Simulation summary

r²SCAN run on Ca1 Cr2 Se4 (P2/m, No. 10), at 300 K finished: phonon thermal conductivity (κ_ph) = 6.8 W m⁻¹ K⁻¹, isotope-pure lattice thermal conductivity (LTC) = 7.0 W m⁻¹ K⁻¹, phonon thermal conductivity for a grain size of 100 nm = 5.0 W m⁻¹ K⁻¹, phonon thermal diffusivity D_ph = 4.0 mm²/s, constant-volume heat capacity = 1.70 MJ/(m³ K), heat-capacity-weighted anharmonic linewidth (% of frequency) = 0.98
r2SCAN+SOC run on F1 Nb2 O7 Sb1 (Cmmm, No. 65), valence-band holes finished: Seebeck coefficient S at T = 900 K and doping concentration 1e+18 cm⁻³ = 798 μV/K, Seebeck coefficient S at T = 900 K and doping concentration 1e+19 cm⁻³ = 600 μV/K, Seebeck coefficient S at T = 900 K and doping concentration 1e+20 cm⁻³ = 402 μV/K, Seebeck coefficient S at T = 900 K and doping concentration 1e+21 cm⁻³ = 207 μV/K
HSE06+SOC run on K2Zn(H2P2O7)2·2H2O (P-1, No. 2), n-type conduction finished: largest ratio of power factor to scattering time at 300 K = 3.0 ×10¹⁰ W/(m K² s), largest ratio of power factor to scattering time at 600 K = 8.4 ×10¹⁰ W/(m K² s), largest ratio of power factor to scattering time at 900 K = 15 ×10¹⁰ W/(m K² s)
HSE06+SOC run on MgZnSe2 (P3m1), electrons finished: Seebeck coefficient S at T = 300 K and doping concentration 1e+18 cm⁻³ = -244 μV/K, Seebeck coefficient S at T = 300 K and doping concentration 1e+19 cm⁻³ = -87 μV/K, Seebeck coefficient S at T = 300 K and doping concentration 1e+20 cm⁻³ = -24 μV/K